First-principles data

## zinc-blende GaAs, As_i, charge 0, spin 1/2, about Cs symmetry, nucleus: Ga with 4 As at 2.35 to 2.50 Å, 2.35 Å from the atom with the most spin
DFT-HSE06 results
remark: the isotropic part lacks core polarization
A_iso(⁶⁹Ga): -48.7 MHz
⁶⁹Ga anisotropic hyperfine parameter b (A∥ = a + 2b): -1.82 MHz